Computed values

| formula | symmetry | system | method | result |
|---|---|---|---|---|
| LaYAu | Pnma | - | PBEsol, at 300 K with vibrations | V(300 K) from PBEsol including phonons 27.69 Å³ per atom |
| Ti4RhC3 | R-3m | - | r2SCAN meta-GGA | total magnetic moment per atom 0.0 μ_B/atom |
| actinium trifluoride | P6_3/mmc | temperature: 300 | self-consistent phonons (a learned potential corrected by PBEsol, on DFT's structure as the potential relaxed it when warm) | minimum static SCPH frequency in the superlattice at room temperature with a PBEsol-corrected potential -59 cm-1; lowest static phonon frequency among modes that double the unit cell at room temperature from SCPH using a potential corrected to PBEsol 31 cm-1; static SCPH frequency of the lowest Γ-point optical mode at room temperature with a PBEsol-corrected potential 52 cm-1; σ^A(300 K) from SCPH with the geometry optimized by a PBEsol-corrected ML potential 0.39; volume per atom at room temperature (SCPH, PBEsol-corrected ML potential) 15.02 Å³ per atom |
| BaCuAs | P63/mmc | - | PBEsol with the coupling to phonons | Sommerfeld coefficient 0.91 mJ/(mol K²) |
| YScSe2 | R3m | - | r2SCAN meta-GGA | calculated E_gap 0.0 eV |
| NaCo2As2 | I4/mmm | - | r2SCAN meta-GGA | total magnetic moment per atom 0.0 μ_B/atom |
| SrS3O10 | P1 | - | HSE06 hybrid DFT | calculated E_gap 7.5 eV |
| cesium hexafluorohafnate | P-3m1 | - | r2SCAN, of the electrons alone, at long wavelengths | refractive index 1.495; birefringence 0.023 |
| Li2YInO4 | I-4m2 | - | r2SCAN meta-GGA | density ρ 5.00 g cm⁻³; ΔE vs. competing phases 37 meV/atom; atomization energy per atom 5.15 eV atom⁻¹ |
| Zn2(NO3)Cl3 | C2 | - | r2SCAN+rVV10 | mean atomic volume 19 Å³ per atom |
| Ca3Al8B12 | P4/mmm | - | DFT (PBEsol) | total magnetic moment per atom 0.0 μ_B/atom |
| AgAuBr4 | P-42c | - | r2SCAN+rVV10 | E_f -0.2 eV atom⁻¹ |